Calculated properties

## Mg14NiGa (Amm2)
r2SCAN meta-GGA results
heat of formation: 0.01 eV/atom

## PuNb2O8 (C2/m)
r²SCAN+U results
opposite-spin valence band edge below the VBM: 0.21 eV
opposite-spin conduction band edge above the CBM: 0.38 eV